DFT results

compound	case	functional	remark	result
Si–N bond-breaking reaction between HF2⁻ and a cluster mimicking silicon nitride (SiF3-N(SiH3)2) under aqueous conditions	6 further explicit waters, etchant at 1 mol/L, associative path	ωB97M-V/SMD//B3LYP-D4	this method missed its lab check	electronic energy of TS4 (Si–N bond cleavage) relative to the separated reactants -101.1 kJ mol⁻¹; E_elec(PC) rel. to isolated reactants -120.8 kJ mol⁻¹
Si(OH)2F–OSi(OH)3 + H3O⁺(aq) (Si–O acid hydrolysis, SiO2 cluster model)	1 further explicit water, etchant at 1 mol/L, associative path	ωB97M-V/SMD//B3LYP-D4	this method missed its lab check; no saddle was found, so a constrained structure stands in for it; with so few waters the separated reactants lie too high, so the etchant seems too reactive	electronic energy of TS4 (Si–O bond cleavage) relative to the separated reactants 21.4 kJ mol⁻¹
the aqueous cleavage of the Si-N bond of Si(NH2)F2-N(SiH3)2 (a cluster model of silicon nitride) by H2PO4⁻	3 further explicit waters, etchant at 1 mol/L, associative path	ωB97M-V/SMD//B3LYP-D4	this method missed its lab check	electronic energy of TS4 (H transfer) relative to the separated reactants -103.4 kJ mol⁻¹; ΔE_el for separated reactants → Int4 (adduct) -108.2 kJ mol⁻¹; ΔE_TS5 for H transfer vs. separated reactants -89.0 kJ mol⁻¹; ΔE_elec of the adduct Int5 relative to infinitely separated reactants -119.4 kJ mol⁻¹; ΔE_TS6 vs. isolated reactants, Si-N scission -92.8 kJ mol⁻¹; E_elec(PC) rel. to isolated reactants -133.2 kJ mol⁻¹